DFT results

compound	space group	functional	mean distance between the silver site and the 7 closest atoms [angstrom]
monoclinic Ag2HfS2Se	C2/m	DFT-PBEsol	2.768
monoclinic AgSeO2F	P21/m	DFT-HSE06	2.647